{"formula": "polar o-phase (Pca21) ZrO2 (101) film with 8 layers of metal ions and vacuum on both sides", "case": "polarization along c, NH3 adsorbed on both sides, 3 per side per 37 Å² surface cell", "xc": "r2SCAN+rVV10", "remark": "not checked against measurements; it may have no barrier to the lower form; only metastable", "mean bond length in cation layer 1 (counted from the polarization's positive face) [Å]": 2.143, "mean bond length in cation layer 2 (counted from the polarization's positive face) [Å]": 2.120, "mean bond length in cation layer 3 (counted from the polarization's positive face) [Å]": 2.128, "mean bond length in cation layer 4 (counted from the polarization's positive face) [Å]": 2.123, "mean bond length in cation layer 5 (counted from the polarization's positive face) [Å]": 2.135, "mean bond length in cation layer 6 (counted from the polarization's positive face) [Å]": 2.139}
{"formula": "the gas-phase ligand exchange SiCl(CH3)3 + Si2H6 → SiH(CH3)3 + SiH3SiH2Cl", "xc": "ωB97M-V//ωB97X-D3(BJ)", "Eckart tunneling factor at the highest transition state (100 °C)": 1, "Eckart tunneling factor at the highest transition state (200 °C)": 1, "Eckart tunneling factor at the highest transition state (300 °C)": 1, "Eckart tunneling factor at the highest transition state (400 °C)": 1}
{"formula": "CHCC* → CH* + C2* reaction on silicon-terminated IrSi(011) (axes b < a < c)", "xc": "harmonic transition-state theory on optB88-vdW//rev-vdW-DF2", "remark": "the same calculation in rev-vdW-DF2 missed its lab check on barriers", "log10 of the forward rate constant in s⁻¹ (200 °C)": -2.6, "log10 of the forward rate constant in s⁻¹ (300 °C)": 0.1, "log10 of the forward rate constant in s⁻¹ (400 °C)": 2.0, "log10 of the backward rate constant in s⁻¹ (300 °C, per site at unit coverages)": 7.3}
{"formula": "amorphous In-Ga-Zn oxide (In:Ga:Zn = 1:1:2)", "case": "mean spectrum of 8 random O atoms, defect-free, quenched sample 1, 1 eV broadening, energy scale calibrated to ZnO's measured peak", "xc": "r2SCAN with half a core hole", "remark": "not checked against measurements; a learned potential made the glass", "peak cross-section of the O K-edge absorption (the only peak) [Mb]": 0.95}
{"formula": "the reaction CH3CH2CH2C* → CH2CH2CH2C* + H* on Ir(211)", "xc": "harmonic transition-state theory on optB88-vdW//rev-vdW-DF2", "remark": "the same calculation in rev-vdW-DF2 missed its lab check on barriers", "log10 of the forward rate constant in s⁻¹ (200 °C)": 9.1, "log10 of the forward rate constant in s⁻¹ (300 °C)": 9.6, "log10 of the forward rate constant in s⁻¹ (400 °C)": 10.0, "log10 of the backward rate constant in s⁻¹ (300 °C, per site at unit coverages)": 4.7}
{"formula": "amorphous InGaZnO_x (In/Ga/Zn molar ratio 4/2/3)", "case": "O atom (bonded to 3 In and 1 Zn; 3.93 Å from the defect) at interstitial H (charge +1; as a hydroxyl; nearest metals Ga at 2.4 Å, In at 2.7 Å, Ga at 2.8 Å, In at 2.8 Å and In at 2.8 Å)", "xc": "r2SCAN", "remark": "not checked against measurements; a learned potential made the glass; without the cell's charged background, about 0.2 eV higher per unit of positive charge; with the core hole its sign may differ", "initial-state O 1s binding-energy shift (relative to its element's mean in the defect-free film) [eV]": -0.23, "initial-state O 1s binding-energy shift (relative to the same atom without the defect) [eV]": 0.10}
{"formula": "Ge–Si bond oxidation in GeH2(SiH3)-SiH3 (SiGe cluster model) by aqueous H2O2", "case": "3 extra explicit H2O, [etchant] = 1 M, multistep oxidation pathway", "xc": "ωB97M-V/SMD//B3LYP-D4", "remark": "this method missed its lab check; the change with temperature is unreliable; ωB97M-V's barriers for Ge and SiGe are far above those from measured etch rates", "Gibbs energy barrier at 80 °C (largest rise from the reactants or any minimum reached first) [kJ/mol]": 142.7, "log10 of the Eyring rate per bond in s⁻¹ (80 °C, 1 mol/L of etchant)": -8.2}
{"formula": "Li2BaMg2Ge2", "sg": "R-3m", "case": "r2SCAN structure", "xc": "HSE06 + Boltzmann transport with a constant mean free path", "remark": "the same calculation in r2SCAN missed its lab check; its Fermi surface is small, so slight doping could change this greatly", "apparent carrier density from the size of the mean Hall coefficient at 295 K [×10²² cm⁻³]": 0.0416, "Hall mobility at 295 K per nm of mean free path [cm²/(V s)]": 2.02}
{"formula": "bare cobalt(0001)", "case": "MoO2Cl2 adsorbed on a full inhibitor layer of (dimethylamino)trimethylsilane (bound by SiMe3(NMe2) → SiC5H14N* + ½ H2; 2.0 per nm²), less one molecule per cell,, 1.47 nm² supercell", "xc": "r2SCAN+rVV10", "shortest distance from the molecule's O to the surface's Co [Å]": 1.99, "shortest distance from the molecule's Mo to the surface's Co [Å]": 2.38, "height of the precursor's Mo above the undisturbed layer's top heavy atom [Å]": -3.1, "net Bader charge of the adsorbed molecule [e]": -1.45}
{"formula": "amorphous In-Zn oxide (In:Zn = 1:2)", "case": "H atom (neighbours Zn at 1.69 Å (which has 3 O), In at 2.05 Å (5 O); nearest O at 2.74 and 2.84 Å) at an O vacancy holding one H (charge +1; as H on metal; the missing O was bonded to 3 In and 1 Zn; nearest metals Zn at 2.1 Å, In at 2.1 Å, In at 2.6 Å, In at 3.1 Å and In at 3.2 Å)", "xc": "r2SCAN", "remark": "such values missed their lab check, which had only other elements; a learned potential made the glass", "quadrupole coupling C_Q of ²H [MHz]": 0.054, "field-gradient asymmetry η": 0.02}
{"formula": "reaction of [Co(H2O)6]³⁺ with CH2N5⁻ in water to give [Co(CH2N5)(H2O)5]²⁺ and H2O", "case": "ligand, in any protonation state: 5-aminotetrazolate", "xc": "PBE0-D3(BJ)/SMD//B3LYP-D4 with 12 explicit outer waters", "remark": "the same calculation in ωB97M-V/SMD missed its lab check; the method's mean absolute error on like measurements is 2.2 log units; a ligand is largely a radical, so the oxidation state is only formal", "log10 of the binding constant at 25 °C": 14.3}
{"formula": "amorphous InGaZnO4 (cooled at 270 K/ps)", "case": "Ga atom (bonded to 5 O; to 4 O without the defect; 3.68 Å from the defect) at interstitial H (charge -1; as H on metal; nearest metals Zn at 1.7 Å, In at 1.8 Å, Zn at 2.9 Å, Ga at 3.2 Å and In at 3.4 Å)", "xc": "LAK on r2SCAN geometries", "remark": "such values missed their lab check; a learned potential made the glass; usually not the lowest form at this charge; includes a lasting rearrangement of the glass", "quadrupole coupling C_Q of ⁷¹Ga [MHz]": 16.2}
{"formula": "bare tungsten(110)", "case": "isopropoxodimethylaluminium adsorbed on a full inhibitor layer of bis(dimethylamino)dimethylsilane (bound by SiMe2(NMe2)2 → SiC4H12N* + C2H6N*; 1.3 per nm²), less one molecule per cell,, 1.48 nm² supercell", "xc": "optB88-vdW//r2SCAN+rVV10", "remark": "not checked against measurements", "molecular adsorption energy (negative if bound) [eV]": -2.40}
{"formula": "molybdenum silicide MoSi2", "sg": "I4/mmm, no. 139", "case": "vacancy-mediated migration of Na, substitutional on the Si site, paired with V_Si", "xc": "r2SCAN", "remark": "not checked against measurements; may not be converged with the cell's size", "solute-vacancy binding energy (positive if they attract) [eV]": -0.01}
{"formula": "gaseous ZnMe(OSiH3)", "case": "name: methyl(siloxo)zinc", "xc": "ωB97M-V//ωB97X-D3(BJ)", "remark": "not checked against measurements", "vertical ionization energy [eV]": 10.38, "adiabatic ionization energy [eV]": 9.84, "adiabatic electron affinity [eV]": 0.07, "anion vertical detachment energy [eV]": 1.09}
{"formula": "intermetallic Al5W", "sg": "P6322, no. 182", "case": "W-on-Al antisite defect (W_Al), Al 2d site", "xc": "r2SCAN", "relaxation volume (216-site supercell) [Å³]": 1.7, "distance from the defect atom to the nearest Al atom [Å]": 2.72}
{"formula": "Pd single atom on pristine 1H-phase MoTe2 monolayer, free-standing", "xc": "RPBE on r2SCAN+rVV10 geometries", "remark": "not checked against measurements", "barrier to pass through the sheet from where it lands [eV]": 1.25}
{"formula": "non-crystalline In-Ga oxide of metal composition In:Ga = 1:1", "case": "O atom (bonded to 3 In and 1 Ga at 1.86 to 2.31 Å), quenched structure 3, no defects", "xc": "r2SCAN with semicore states", "remark": "such values missed their lab check; a learned potential made the glass", "quadrupole coupling C_Q of ¹⁷O [MHz]": -1.99}
{"formula": "SnO2(110) (rutile, fluorinated, 4.7 terminal + 4.7 bridging F per nm²) after 1:2 replacement of O by F at 0.8 O sites per nm²", "case": "1.29 nm² surface cell", "xc": "HSE06//r2SCAN+rVV10", "remark": "a rebuilt layer, which a real surface needn't reach; sensitive to the slab's thickness", "shift of the vacuum level from the unmodified surface (against the potential deep in the slab) [eV]": -0.29}
{"formula": "gas-phase dissociative attachment (e + In(CF3) → CF3 + In⁻)", "xc": "r2SCAN-D4//ωB97X-D3(BJ)", "remark": "not checked against measurements; an atom's spin-orbit lowering may be too small", "thermochemical threshold energy at 0 K [eV]": 1.80}
{"formula": "intermetallic RuAl", "sg": "Pm-3m, no. 221", "case": "C atoms dispersed at random in the lattice interstices, 11.8 defects per 100 lattice sites", "xc": "LDA on PBEsol geometries", "density of states at the Fermi level [states/(eV atom)]": 0.33}
{"formula": "polar orthorhombic (Pca21) Hf0.5Zr0.5O2 with Gd on 6.25% of the cation sites, Ce on 3.12% of the cation sites and compensating vacancies on 1.56% of the O sites", "case": "stress-free, one quasi-random Zr15Hf14Gd2CeO63 cell, single domain, axis 1 the long one and 3 along the polarization as counted from fluorite", "xc": "PBEsol", "remark": "not checked against measurements", "elastic constant C11 [GPa]": 351, "elastic constant C22 [GPa]": 367, "elastic constant C33 [GPa]": 364, "elastic constant C23 [GPa]": 126, "elastic constant C13 [GPa]": 119, "elastic constant C12 [GPa]": 144}
{"formula": "an isolated pair of neutral Te and Xe atoms", "case": "lowest electronic state found, relative to the separate atoms", "xc": "scalar-relativistic CCSD(T)", "remark": "not checked against measurements", "interaction energy (3.75 Å apart) [eV]": 0.020}
{"formula": "amorphous Si3N4 with 4.3 NH2 and 4.3 NH per nm²", "case": "Br atom (bonded to Si of the surface; accepting an H bond from N) of reacted HfBr4 (split into Br3Hf (on N) and Br (on Si)), coverage 0.86 per nm²", "xc": "HSE06 ΔSCF on r2SCAN+rVV10 geometries", "remark": "its lab check passed, but had no case like this; one small patch, and a learned potential made the glass; the surface is metastable, as it has a lower form; other products may be lower", "core-level Br 3d5/2 binding energy (from the vacuum level of the adsorbate-free surface, calibrated to one measured line) [eV]": 73.39}